Simulation summary

Q: What does r²SCAN give for monoclinic Ti$_4$CoNiP$_2$ (Pm, #6)?
A: The enthalpy of formation is -0.91 eV atom⁻¹.